DD-PBE0 predicts that H interstitial in low-density amorphous InGaZnO₄ (5.24 g/cm³) (168-atom cell, configuration 6, Fermi energy at the conduction band edge, ½H₂ reference) (remark: a learned potential made the glass; not checked against measurements; corrected for the glass's own relaxation) has a formation energy at the most stable site (charge +1) of -0.31 eV.